Compound; Symmetry; Theory; Computed Eg [eV]
BaPbF6 (barium hexafluoroplumbate); R-3; HSE; 5.36